1. ScGa2AlN4 (space group R-3m), on the lattice of ScIn2AlN4: r2SCAN meta-GGA calculated smallest direct gap 2.150 eV
2. monoclinic Ba₄As₂ClBr (space group No. 10), lattice fixed to that of Sr₄As₂ClBr: HSE06 hybrid DFT calculated smallest direct gap 1.365 eV
3. aluminium nitride (AlN): r2SCAN meta-GGA calculated smallest direct gap 4.880 eV [experimental value: band gap 6.2 eV (2H, 300 K)]
4. orthorhombic Mg₂SrSe₃ (space group No. 71), lattice fixed to that of CaMg₂Se₃: HSE06 hybrid DFT calculated smallest direct gap 2.991 eV
5. monoclinic SnCuLaS₃ (space group No. 11), (001) biaxial strain, ε_∥ = +2%, ε_⊥ = 0: HSE06 hybrid DFT calculated smallest direct gap 2.257 eV
6. Ba2GaTaO6 (space group Fm-3m): DSH calculated smallest direct gap 6.404 eV
7. SnGe7Si4 (space group P1): HLE17 calculated smallest direct gap 0.403 eV
8. NaLuO2 (space group P63/mmc), at 2 GPa: optB86b-vdW calculated smallest direct gap 3.670 eV